DFT results

Formula  Case  Theory  Remark  Result
(10-14) MgCl2  ligand transfer Cl* + HI → I* + HCl, which hands I to a top Mg atom (originally bonded to 5 Cl), 1.56 nm² cell  rev-vdW-DF2//r2SCAN+rVV10  r2SCAN+rVV10 missed its lab check on barriers; a lower path may exist; the saddle may be that of another motion  activation barrier (from the adsorbed state) 0.81 eV; transition-state energy (relative to the separated reactants) 0.53 eV; reverse barrier (from the adsorbed products) 0.21 eV
α-cristobalite SiO2(101) with a single-silanol density of 4.9 nm⁻²  reaction O-WF5* + H2S → O-WF4(SH)* + HF (co-reactant's ligand exchange; following O-H* + WF6 → O-WF5* + HF; the grafted W is bonded to one O of the surface), 1.63 nm² cell  RPBE//r2SCAN+rVV10  r2SCAN+rVV10 missed its lab check on barriers; a higher saddle may lie on the way  activation barrier (from the adsorbed state) 1.37 eV; transition-state energy (relative to the separated reactants) 1.39 eV; reverse barrier (from the adsorbed products) 0.64 eV; overall barrier (largest rise from any state to a later one, desorption included) 1.39 eV
hydroxylated wurtzite ZnO(0001), OH_br density = 5.6 nm⁻² (br = bridging)  reaction O-H* + InCp → O-In* + CpH (first ligand exchange), 1.08 nm² cell  RPBE//r2SCAN+rVV10  r2SCAN+rVV10 missed its lab check on barriers; the polar slab has an unscreened field  activation barrier (from the adsorbed state) 1.13 eV; transition-state energy (relative to the separated reactants) 0.59 eV; reverse barrier (from the adsorbed products) 0.19 eV; overall barrier (largest rise from any state to a later one, desorption included) 1.13 eV
adsorbate-free Cu2O(111)  etch step SF4(g) → F (on 1 Cu) + SF3 (on 1 O), with the surface's Cu-Cu, Cu-Cu, Cu-Cu, Cu-Cu and Cu-Cu formed, and Cu-Cu, Cu-Cu, Cu-Cu, Cu-Cu and Cu-Cu parted (SF4 breaking its S-F bond), 1.24 nm² cell  r2SCAN+rVV10  not checked against measurements; a higher saddle may lie on the way; no saddle was found; the barrier from the intact adsorbed state is unknown; the reference surface relaxed to a lower form; the saddle covers only a later part of the step; the surface is metastable, as it has a lower form  activation barrier (from the start of the path) 0.00 eV
(100) face of β-ZrF4  ligand transfer F* + B(CH3)3 → CH3* + BF(CH3)2, which hands CH3 to a top Zr atom (originally bonded to 6 F), 1.54 nm² cell  RPBE//r2SCAN+rVV10  r2SCAN+rVV10 missed its lab check on barriers; a lower path may exist  activation barrier (from the adsorbed state) 1.06 eV; transition-state energy (relative to the separated reactants) 1.37 eV; reverse barrier (from the adsorbed products) 0.21 eV; overall barrier (largest rise from any state to a later one, desorption included) 1.37 eV
otherwise adsorbate-free GaAs(110) slab with an applied in-plane strain of −1.5%  reaction CH3* + H* → CH4(g) (recombinative desorption) at two bonded surface atoms (Ga-CH3 and As-H), 1.31 nm² cell  r2SCAN+rVV10  this method missed its lab check on barriers; a higher saddle may lie on the way  activation barrier 1.52 eV; reverse barrier (from the adsorbed products) 1.88 eV
bare Ge(100) with asymmetric dimers in a p(2×2) arrangement  reaction AlMe2* → AlMe* + Me* (further dissociation; following AlMe3 → AlMe2* + Me*; the grafted Al is bonded to two Ge of the surface), 1.28 nm² cell  RPBE//r2SCAN+rVV10  not checked against measurements  activation barrier 0.84 eV; reverse barrier 0.86 eV
GaN(0001) with NH2 (θ = 0.75) and NH3 (θ = 0.25) coadsorbed on separate surface Ga atoms  etch step *Ga + *NH2 + HCl(g) + H2O(g) → *Ga-Cl + H2O(g) + NH3(g) (HCl turning NH2 into NH3, with H2O as the proton's relay), 1.05 nm² cell  RPBE//r2SCAN+rVV10  not checked against measurements; the polar slab has an unscreened field; the saddle may be that of another motion  activation barrier (from an intermediate) 0.57 eV; transition-state energy (relative to the separated reactants) -0.01 eV; reverse barrier (from the adsorbed products) 1.26 eV
clean (110) surface of Ta  reaction Me* → CH2* + H* (ligand's decomposition on a metal; following CH4 → Me* + H), 1.23 nm² cell  RPBE//r2SCAN+rVV10  -  activation barrier 0.44 eV; reverse barrier 0.98 eV
otherwise H-covered Ge(001)-2×1, with one Ga atom as the first atom's partner in its dimer  reaction Cl* + H* → HCl(g) (recombinative desorption) at neighbouring atoms of two dimers in one row (Ge-Cl and Ge-H), no H on Ga, 2.56 nm² cell  rev-vdW-DF2//r2SCAN+rVV10  r2SCAN+rVV10 missed its lab check on barriers; no saddle was found  activation barrier 1.75 eV
β-Si3N4(0001) with 6.0 OH and 6.0 NH per nm²  etch step (*N)2(*NH)SiF + HF(g) → (*N)(*NH)SiF2 + *NH (HF breaking the Si-N back bond (to *N)), 1.50 nm² cell  r2SCAN+rVV10  this method missed its lab check on barriers; a higher saddle may lie on the way; the saddle may be that of another motion; the surface is metastable, as it has a lower form  activation barrier (from the adsorbed state) 1.27 eV
GeSe2 with an amorphous structure  reaction Ge-Se + HF → Ge-F + H-Se of one molecule with one Ge-Se bond, at one 2.41 Å bond picked as typical, with the attacked Ge bonded to 4 Se, and the leaving Se to 2 Ge at an angle of 103° to the bond  r2SCAN on r2SCAN+rVV10 geometries  barely checked against measurements; a learned potential made the glass; probably about 0.2 eV too low, to judge by coupled cluster on molecules; a higher saddle may lie on the way  activation barrier (from the molecule's lowest state beside the bond) 1.27 eV
α-AlF3(01-12) plus one AlF3 unit  ligand transfer F* + SOCl2 → Cl* + SOFCl, which hands Cl to the added Al atom (originally bonded to 5 F), 1.92 nm² cell  rev-vdW-DF2//r2SCAN+rVV10  r2SCAN+rVV10 missed its lab check on barriers; a lower path may exist; the barrier may be largely the molecule's release from another site  activation barrier (from the adsorbed state) 2.52 eV; transition-state energy (relative to the separated reactants) 1.28 eV; reverse barrier (from the adsorbed products) 1.93 eV
Ti(0001) with 7.6 F per nm² on its terrace  etch step *TiF3 + *F → TiF4(g) (the Ti is an adatom, and takes F from the terrace), 1.19 nm² cell  RPBE//r2SCAN+rVV10  not checked against measurements; a higher saddle may lie on the way; its electronic state is in doubt; r2SCAN+rVV10's magnetism here may be an artefact  activation barrier 0.90 eV; reverse barrier (from the adsorbed products) 0.52 eV; overall barrier (largest rise from any state to a later one, desorption included) 2.22 eV
2×1-reconstructed Si(100) surface with each dimer atom capped by a single hydrogen atom  reaction Si-H* + PCl3 → Si-PCl2* + HCl (ligand exchange on a hydrogen-ended surface), 1.18 nm² cell  HSE06-D3(BJ)//r2SCAN+rVV10  not checked against measurements; a lower path may exist  activation barrier (from the adsorbed state) 1.97 eV; transition-state energy (relative to the separated reactants) 1.53 eV; reverse barrier (from the adsorbed products) 2.06 eV; overall barrier (largest rise from any state to a later one, desorption included) 1.97 eV
clean (111) surface of Pt  reaction Me* + H* → CH4 (ligand's removal by adsorbed hydrogen; following CH4 → Me* + H*), 1.07 nm² cell  RPBE//r2SCAN+rVV10  not checked against measurements; its electronic state is in doubt  activation barrier 0.78 eV; reverse barrier (from the adsorbed products) 0.97 eV
clean (2×2)-reconstructed InN(0001) with indium adatoms  reaction Ga(C2H5)3(g) → Ga(C2H5)2* + C2H5* (dissociative adsorption; Ga(C2H5)2 goes to the In adatom and C2H5 to the In rest atom) at an adatom and the nearest rest atom (bare In and bare In), 1.30 nm² cell  rev-vdW-DF2//r2SCAN+rVV10  r2SCAN+rVV10 missed its lab check on barriers; a barrierless path may exist; a lower path may exist  activation barrier (from the adsorbed state) 0.23 eV; reverse barrier 0.29 eV; overall barrier (largest rise from any state to a later one) 0.23 eV
(100)-(2×1) Si0.5Ge0.5 with one H on each dimer atom  etch step Cl2(g) → Cl (on a further Ge) + Cl (on a further Si), with the surface's Si-Ge parted (the first reaction of Cl2 near the Si-Ge dimer bond of (*Ge)2(*GeH)SiH), near the site: one Ge atom starts bonded to H at 1.54, Si at 2.40, Si at 2.41, Si at 2.44 Å, 1.22 nm² cell  rev-vdW-DF2//r2SCAN+rVV10  r2SCAN+rVV10 missed its lab check on barriers; another bond may react more easily; one random arrangement of the alloy  activation barrier (from the adsorbed state) 0.18 eV; transition-state energy (relative to the separated reactants) -0.08 eV; reverse barrier 2.96 eV; overall barrier (largest rise from any state to a later one) 0.18 eV
AlN(10-10) (clean surface)  reaction N2H4(g) → NH2* + NH2* (dissociative adsorption; NH2 goes to the Al atom and NH2 to the N atom) at two top atoms that face each other across a trough (bare Al and bare N), 1.23 nm² cell  RPBE//r2SCAN+rVV10  r2SCAN+rVV10 missed its lab check on barriers  activation barrier (from the adsorbed state) 2.28 eV; transition-state energy (relative to the separated reactants) 0.47 eV; reverse barrier 1.90 eV
H/Ge(001)-(2×1)  reaction C (second layer) + Ge (top layer) → C (top layer) + Ge (second layer) (direct exchange between the top two layers; the two bonded atoms swap places directly, with no adatom or vacancy to help), 2.56 nm² cell  rev-vdW-DF2//r2SCAN+rVV10  not checked against measurements; a structure isn't fully relaxed; the path was followed in a higher electronic state  activation barrier (largest rise from a minimum to a saddle) 2.63 eV; reverse barrier (largest rise from a minimum to a saddle) 3.46 eV
clean (0001) surface of Co  reaction Ti(NMe2)4 → Ti(NMe2)3* + NMe2* (dissociative adsorption), 0.84 nm² cell  RPBE//r2SCAN+rVV10  r2SCAN+rVV10 missed its lab check on barriers; crowded by its periodic images  activation barrier (from the adsorbed state) 0.27 eV; transition-state energy (relative to the separated reactants) 1.73 eV; reverse barrier 0.24 eV; overall barrier (largest rise from any state to a later one) 1.73 eV
LaAlO3 with an amorphous structure  reaction Al-O + H2 → Al-H + H-O of one molecule with one Al-O bond, at one 1.76 Å bond picked for a low transition state, with the attacked Al bonded to 4 O, and the leaving O to 1 Al and 3 La at angles of 84°, 123° and 131° to the bond  r2SCAN on r2SCAN+rVV10 geometries  barely checked against measurements; a learned potential made the glass; other bonds change too; probably about 0.2 eV too low, to judge by coupled cluster on molecules; the search is unsure in glasses with a metal; includes the molecule's move from another atom, where it may react more easily; the attacked bond doesn't fully break; a higher saddle may lie on the way  activation barrier (from the molecule's lowest state beside the bond) 0.86 eV
bare α-Al2O3(0001)  reaction SiH4 → SiH3* + H* (dissociative adsorption), 1.37 nm² cell  HSE06-D3(BJ)//r2SCAN+rVV10  r2SCAN+rVV10 missed its lab check on barriers; other bonds change too  activation barrier (from the adsorbed state) 0.30 eV; transition-state energy (relative to the separated reactants) -0.33 eV; reverse barrier 1.89 eV
hydroxylated monoclinic HfO2(-111) with 2.3 terminal and 2.3 bridging OH/nm²  reaction O-H* + O-Zr(C5H5)(NMe2)2* → (O)2Zr(C5H5)(NMe2)* + HNMe2 (later ligand exchange; following O-H* + ZrCp(NMe2)3 → O-Zr(C5H5)(NMe2)2* + HNMe2; the grafted Zr is bonded to two O of the surface), 1.31 nm² cell  rev-vdW-DF2//r2SCAN+rVV10  r2SCAN+rVV10 missed its lab check on barriers; a higher saddle may lie on the way  activation barrier 1.11 eV; reverse barrier (from the adsorbed products) 0.41 eV; overall barrier (largest rise from any state to a later one, desorption included) 1.20 eV
(111) face of β-PbF2  ligand transfer F* + SiCl2(CH3)2 → Cl* + SiFCl(CH3)2, which hands Cl to a top Pb atom (originally bonded to 7 F), 1.35 nm² cell  r2SCAN+rVV10  this method missed its lab check on barriers; a barrierless path may exist; a lower path may exist  activation barrier (from the start of the path) 0.21 eV; transition-state energy (relative to the separated reactants) -0.27 eV
ScF3(100), fivefold site  ligand transfer F* + SiCl(CH3)3 → Cl* + SiF(CH3)3, which hands Cl to a top Sc atom (originally bonded to 5 F), 1.62 nm² cell  r2SCAN+rVV10  this method missed its lab check on barriers  activation barrier (from the adsorbed state) 0.71 eV; transition-state energy (relative to the separated reactants) -0.38 eV; reverse barrier (from the adsorbed products) 0.86 eV
TiN(111), with a full layer of NH in the places of the next N  etch step *NH + HF(g) → F (on 1 Ti) + *NH-H (HF splitting its H-F bond), 0.93 nm² cell  RPBE//r2SCAN+rVV10  not checked against measurements; a lower path may exist; a surface atom is also pulled from its site  activation barrier (from the adsorbed state) 0.89 eV; transition-state energy (relative to the separated reactants) 0.74 eV; reverse barrier 1.10 eV
amorphous Ta2O5 surface bearing 4.7 OH groups per nm²  reaction O-AlMe(OiPr)* + H2O → O-Al(OH)(OiPr)* + CH4 (co-reactant's ligand exchange; following O-H* + AlMe2(OiPr) → O-AlMe(OiPr)* + CH4; the grafted Al is bonded to one O and one OH of the surface), 1.27 nm² cell  rev-vdW-DF2//r2SCAN+rVV10  r2SCAN+rVV10 missed its lab check on barriers; one patch of a glass that a learned potential made  activation barrier (from the adsorbed state) 0.96 eV; transition-state energy (relative to the separated reactants) 0.26 eV; reverse barrier (from an intermediate) 1.82 eV
HfF4(100) with one added HfF4 unit  ligand transfer F* + Sn(acac)2 → acac* + SnF(acac), which hands acac to the added Hf atom (originally bonded to 6 F), 1.52 nm² cell  rev-vdW-DF2//r2SCAN+rVV10  r2SCAN+rVV10 missed its lab check on barriers; a lower path may exist  activation barrier (from the adsorbed state) 0.07 eV; transition-state energy (relative to the separated reactants) -1.36 eV; reverse barrier (from the adsorbed products) 0.83 eV
amorphous carbon-doped silicon oxide (SiCOH) with a methyl/Si molar ratio of one third (represented by Si30C10O55H30)  reaction Si-CH3 + HBr → Si-Br + CH4 of one molecule with one Si-CH3 bond, at the bond with the lowest transition state found  r2SCAN+rVV10  barely checked against measurements; the glass is a bond-switching model; probably about 0.2 eV too low, to judge by coupled cluster on molecules  activation barrier (from the molecule's lowest state beside the bond) 1.71 eV
clean (111) surface of Rh  reaction Et* → CH2=CH2* + H* (ligand's decomposition on a metal; following C2H6 → Et* + H), 0.99 nm² cell  RPBE//r2SCAN+rVV10  its electronic state is in doubt; r2SCAN+rVV10's magnetism here may be an artefact  activation barrier 0.52 eV; reverse barrier 0.60 eV
clean Ge(001)-(2×1)  reaction AsH2C(CH3)3(g) → AsHC(CH3)3* + H* (dissociative adsorption; AsHC(CH3)3 goes to the Ge atom and H to the Sn atom) at the two atoms of one dimer (bare Ge and bare Sn), 2.56 nm² cell  rev-vdW-DF2//r2SCAN+rVV10  r2SCAN+rVV10 missed its lab check on barriers  activation barrier (from the adsorbed state) 0.90 eV; transition-state energy (relative to the separated reactants) -0.18 eV; reverse barrier 0.91 eV